First-principles data

r2SCAN + spin-orbit coupling gives KMoO6I in P21/c, no. 14 a spin splitting ΔEVB of 0.00 meV, a valence-band spin-splitting coefficient α of 0.00 eV Å, a spin-splitting energy ΔE (CB) of 0.00 meV and a conduction-band spin-splitting coefficient α of 0.00 eV Å.